Crystal; Space group; Method; Atomic volume [Å³/atom]
rhombohedral Cd4MgSe5; R3m; DFT (PBE); 29